Q: What does HSE06 (partly with r2SCAN force constants) + T-matrix and Boltzmann transport give for an iron dopant on a carbon site in 3C-silicon carbide (RTA, T = 300 K, q = +1, S = 1/2, Fe displaced into an interstitial-vacancy-like configuration, defect density 1e20 cm⁻³, without electron-phonon scattering) (remark: the same calculation in r2SCAN missed its lab check on dopants that give free carriers; the defect's scattering is probably a little low; leaves out scattering by the defect's spin or reorientation; may not be converged in the phonon mesh; from a small supercell, whose images affect the defect strongly)?
A: The frequency up to which the spectral thermal conductivity integrates to 50% of κ_lat is 1.9 THz and the phonon MFP at 50% thermal conductivity accumulation is 3600 nm.